Calculated properties

According to rev-vdW-DF2, Co(CO)2(NO) adsorbed on Co/Si-terminated CoSi(100) (remark: some starts fell apart, so it may be short-lived) has a r(Co–N) within the adsorbate of 1.86 angstrom and a r(N–O) within the adsorbate of 1.19 angstrom.